Calculated properties

MACE-MPA-0 (machine-learned potential) gives Ti2MnIr2PdAl2 in P-4m2, no. 115 an elastic constant C44 of 104.5 GPa, a Poisson's ratio (Hill) of 0.341, a polycrystalline P-wave velocity of 5.064 km s⁻¹, a shear sound speed (polycrystalline) of 2.487 km s⁻¹ and a Debye temperature from elastic wave velocities of 342.4 K. r²SCAN gives Co4PtPd2Ni3 in P4mm, no. 99 an elastic constant C44 of 109.9 GPa, a maximum atom-resolved spin moment of 2.116 μB, a Poisson's ratio (Hill) of 0.379, a polycrystalline P-wave velocity of 5.034 km s⁻¹, a shear sound speed (polycrystalline) of 2.220 km s⁻¹ and a Debye temperature from elastic wave velocities of 324.4 K. PET-OMat-S (machine-learned potential) predicts that Sr2RuPt3Si4 in P-4m2, no. 115 has an elastic constant C44 of 60.81 GPa, a Poisson's ratio (Hill) of 0.302, a polycrystalline P-wave velocity of 4.576 km s⁻¹, a shear sound speed (polycrystalline) of 2.437 km s⁻¹ and a Debye temperature from elastic wave velocities of 307.5 K. PBEsol gives C15 TaCo2 in Fd-3m an elastic constant C44 of 155.1 GPa, a maximum atom-resolved spin moment of 0.293 μB, a Poisson's ratio (Hill) of 0.283, a polycrystalline P-wave velocity of 5.791 km s⁻¹, a shear sound speed (polycrystalline) of 3.187 km s⁻¹ and a Debye temperature from elastic wave velocities of 459.5 K. SevenNet-0+D3(BJ) (machine-learned potential) gives CS2 in P42/mnm, no. 136 (P = 4 GPa) (remark: doubtful: it relaxed to a cell whose proportions differ from the given one's by over 8%) an elastic constant C44 of 5.46 GPa and a Poisson's ratio (Hill) of 0.413. PBEsol predicts that LiTaIrAl in F-43m, no. 216 has an elastic constant C44 of 145.5 GPa, a Poisson's ratio (Hill) of 0.265, a polycrystalline P-wave velocity of 5.286 km s⁻¹, a shear sound speed (polycrystalline) of 2.989 km s⁻¹ and a Debye temperature from elastic wave velocities of 408.4 K. MACE-MPA-0 (machine-learned potential) predicts that YPt3Ge in P4mm, no. 99 has an elastic constant C44 of 36.27 GPa, a Poisson's ratio (Hill) of 0.329, a polycrystalline P-wave velocity of 3.630 km s⁻¹, a shear sound speed (polycrystalline) of 1.834 km s⁻¹ and a Debye temperature from elastic wave velocities of 230.6 K. PBEsol gives FeCo4Zn2Sn in P4/mmm, no. 123 an elastic constant C44 of 131.5 GPa, a Poisson's ratio (Hill) of 0.326, a polycrystalline P-wave velocity of 5.546 km s⁻¹, a shear sound speed (polycrystalline) of 2.821 km s⁻¹ and a Debye temperature from elastic wave velocities of 411.4 K. BLYP predicts that Rb2SiH6 in Fm-3m has an elastic constant C44 of 8.29 GPa, a Poisson's ratio (Hill) of 0.259, a polycrystalline P-wave velocity of 3.341 km s⁻¹, a shear sound speed (polycrystalline) of 1.905 km s⁻¹ and a Debye temperature from elastic wave velocities of 248.9 K. PET-OMat-S+D3(BJ) (machine-learned potential) predicts that Sr3ZnS4 in P4/mmm, no. 123 has an elastic constant C44 of 23.63 GPa, a Poisson's ratio (Hill) of 0.252, a polycrystalline P-wave velocity of 5.018 km s⁻¹, a shear sound speed (polycrystalline) of 2.891 km s⁻¹ and a Debye temperature from elastic wave velocities of 328.4 K. PET-OMat-S (machine-learned potential) predicts that NiPt5Cu4 in P4/mmm, no. 123 has an elastic constant C44 of 83.49 GPa, a Poisson's ratio (Hill) of 0.347, a polycrystalline P-wave velocity of 4.207 km s⁻¹, a shear sound speed (polycrystalline) of 2.036 km s⁻¹ and a Debye temperature from elastic wave velocities of 284.6 K. PBEsol gives CuHg2AlSe4 in I-42m, no. 121 an elastic constant C44 of 27.68 GPa, a Poisson's ratio (Hill) of 0.353, a polycrystalline P-wave velocity of 3.589 km s⁻¹, a shear sound speed (polycrystalline) of 1.711 km s⁻¹ and a Debye temperature from elastic wave velocities of 196.2 K.